Simulation summary

Task: estimate the PBEsol result for orthorhombic ordered AlAs0.75Sb0.25 in Pmm2, #25 (remark: without LO-TO splitting).
Answer: highest Γ-point phonon frequency 370 cm^-1

Q: What does HSE12s give for orthorhombic ScZr4Zn in Cmmm, #65?
A: The computed band gap is 0.00 eV.

Task: estimate the r2SCAN+rVV10 result for tetragonal lead metatantalate in P4/mmm, #123.
Answer: computed min. direct gap 3.143 eV

Q: What does r2SCAN+D3(BJ)-ATM give for monoclinic Na3Tl2InO6 in C2/m, #12?
A: The mean atomic volume is 12.9 Å^3/atom.

Task: estimate the HSE06 result for cubic Rh7Ga in Fm-3m, #225 (+2.4% uniaxial strain along [001]).
Answer: mean atomic volume 13.6 Å^3/atom

Q: What does r²SCAN give for tetragonal ordered Si0.5Ge0.5 in P4_322, #95 (+1.2% uniaxial strain along [001])?
A: The mean atomic volume is 21.5 Å^3/atom.

Task: estimate the PBEsol result for tetragonal Zn3InO4 in I-42m, #121.
Answer: wavenumber of the lowest-lying optical phonon at the Brillouin zone centre (negative if imaginary) 105.4 cm^-1, ab-plane electron-phonon resistivity at room temperature 32.72 micro-ohm cm, c-axis electron-phonon resistivity at room temperature 37.75 micro-ohm cm, EPC constant λ 0.352 and electron mean free path at room temperature 8.638 nm

Task: estimate the PBEsol result for tetragonal Be2Mg2STe3 in P-4m2, #115 (remark: without LO-TO splitting).
Answer: highest Γ-point phonon frequency 479 cm^-1

Q: What does HSE12s give for rhombohedral MgSnTe2 in R-3m, #166 (at 1 GPa)?
A: The density of states within about 0.2 eV of the Fermi energy is 0.015 states/eV per atom.

Q: What does r²SCAN give for monoclinic InAl3P2Sb2 in Cm, #8 (+0.75% shear strain between [010] and [001])?
A: The wavenumber of the lowest-lying optical phonon at the Brillouin zone centre (negative if imaginary) is 49.19 cm^-1.

Q: What does r²SCAN give for rhombohedral BaPdAgIn in R3m, #160?
A: The a-axis length is 4.748 angstrom, the length of lattice vector c is 16.86 angstrom, the crystallographic density D_x is 7.062 g/cm^3 and the mean nearest-neighbour distance is 2.895 angstrom.

Task: estimate the r²SCAN result for rhombohedral K3RbBeAs2 in R3m, #160 (on the lattice of K3RbBeP2).
Answer: ε(0) 7.3

Q: What does HSE06 give for monoclinic NaICl2 in C2/c, #15?
A: The a-axis length is 15.12 angstrom, the lattice constant b is 4.311 angstrom, the length of lattice vector c is 8.158 angstrom, the crystallographic density D_x is 2.856 g/cm^3, the mean nearest-neighbour distance is 2.615 angstrom and the cell angle beta (conventional cell) is 105.1 degrees.

Task: estimate the HSE06 result for orthorhombic LiNO2 in Imm2, #44.
Answer: mean atomic volume 10.3 Å^3/atom

Task: estimate the vdW-DF-C09 result for FeRhNi4 in Amm2.
Answer: magnetic moment per atom 1.02 μB per atom

Q: What does DD-RSH-CAM give for cubic nitrogen dioxide in Im-3, #204 (at 1 GPa)?
A: The computed band gap is 7.66 eV.

Task: estimate the v2-sregTM result for W2CrFe in Fm-3m (on the lattice of Ta2CrFe).
Answer: computed band gap 0.00 eV

Q: What does r²SCAN give for monoclinic SrInClBr2 in P2_1/m, #11 (+1.2% biaxial strain in the (001) plane) (remark: without LO-TO splitting)?
A: The highest Γ-point phonon frequency is 181 cm^-1.

Q: What does PBEsol give for rhombohedral Zn6SeTe5 in R3, #146 (remark: doubtful)?
A: The ε(0) is 11.0.

Q: What does HSE12s give for rhombohedral In2B5N6P in R3m, #160?
A: The density of states within about 0.4 eV of the Fermi energy is 0.087 states/eV per atom.

Q: What does PBEsol+D3 give for Li2O in Fm-3m (+2.4% uniaxial strain along [110])?
A: The energy difference ΔE with respect to the unstrained lattice is 2.186 meV per atom and the uniaxial stress (+ tensile, − compressive) is 3.615 GPa.

Q: What does r2SCAN0 give for LiBaScAs2 in I-4m2 (on the lattice of LiBaScP2)?
A: The computed band gap is 1.98 eV.

Q: What does rev-vdW-DF2 give for Hf2PtS4Se2 in P3m1?
A: The mean atomic volume is 22.1 Å^3/atom.

Q: What does PBEsol give for tetragonal Na2GaF5 in P4/mmm, #123?
A: The wavenumber of the lowest-lying optical phonon at the Brillouin zone centre (negative if imaginary) is -112.5 cm^-1, the average ε_∞ is 1.897, the n_avg (long-wavelength limit, mean over directions) is 1.377 and the refractive index difference n_e − n_o is 0.029.